Computed values

| compound | system | functional | length of the shortest adsorbate-to-surface H-Cu bond [Å] | largest change in H-H bond length on adsorption [Å] |
|---|---|---|---|---|
| H2 adsorbed on bare Cu(100) | coverage 0.99 per nm², intact | r²SCAN+rVV10 | 1.85 | 0.041 |